Calculated properties

wurtzite AlN with In on 4.17% of the cation sites, stress-free, one quasi-random Al46In2N48 cell, single domain
functional: r2SCAN+rVV10
remark: not checked against measurements
C11: 397 GPa
C12: 139 GPa
C13: 107 GPa
C33: 379 GPa
C44: 118 GPa